First-principles data

At the r2SCANh level, Sc18Mo2O30(SO6) [No. 147] shows a calculated band gap with spin-orbit coupling of 3.30 eV, a density of 4.27 g/cm³ and an energy above competing phases of 68 meV/atom. At the DFT-HSE06 level, InGa32Al15O72 (indium gallium aluminum oxide) [No. 143] shows a calculated band gap with spin-orbit coupling of 5.32 eV.